- GeRh3Sm2 (R-3m): r²SCAN 5d orbital population per Sm atom (occupied states) 2.1, band center ε_5d − EF of occupied Sm states -2.72 eV, 4d orbital population per Rh atom (occupied states) 8.4, band center ε_4d − EF of occupied Rh states -2.56 eV, 4s orbital population per Ge atom (occupied states) 1.3, band center ε_4s − EF of occupied Ge states -9.64 eV